gaseous ReO2H (name: hydridodioxorhenium) was studied in ωB97X-D3(BJ) (remark: a ground state's spin is unsure), where its r(Re-O) (center to ligand) equals 1.693 Å, its d(Re–H) equals 1.686 Å, its H–Re–O interatomic angle equals 114 deg and its ∠O–Re–O equals 128 deg.
gaseous ReOF3⁺ (doublet, cation of: trifluorooxorhenium) was studied in ωB97X-D3(BJ), where its d(Re–O) equals 1.633 Å, its shortest center-to-ligand Re-F distance equals 1.794 Å, its longest Re(center)–F(ligand) distance equals 1.802 Å, its smallest angle subtended at rhenium by two bonded fluorine atoms equals 94 deg, its widest F–Re–F angle equals 113 deg and its min ∠F-Re-O equals 107 deg.
Within ωB97X-D3(BJ), gaseous ReOF5⁻ (doublet, anion of: pentafluorooxorhenium) is found to have a d(Re–O) of 1.673 Å, a shortest center-to-ligand Re-F distance of 1.903 Å, a longest Re(center)–F(ligand) distance of 1.923 Å, a smallest angle subtended at rhenium by two bonded fluorine atoms of 85 deg, a widest F–Re–F angle of 170 deg and a min ∠F-Re-O of 95 deg.